First-principles data

According to rigid-ion Morse (force field), BaSr2Ti3O9 in P-3m1 has a bulk modulus B of 166 GPa. According to GGA-PBE, ZnSnO3 in #155 has a bulk modulus B of 152 GPa. According to SevenNet-0 (machine-learned potential), CoCuGeSi in #31 has a bulk modulus B of 147 GPa. At the PET-OMat-S (machine-learned potential) level, Ru2GeSi in #4 shows a bulk modulus B of 179 GPa. At the SevenNet-l3i5 (machine-learned potential) level, Al6PN5 in Cm shows a bulk modulus B of 166 GPa. At the optB88-vdW level, In2AsP in #115 shows a bulk modulus B of 53 GPa. According to GGA-PBE, VCoSi in #216 has a bulk modulus B of 193 GPa. At the PET-OMat-S (machine-learned potential) level, YScN2 in #123 shows a bulk modulus B of 170 GPa.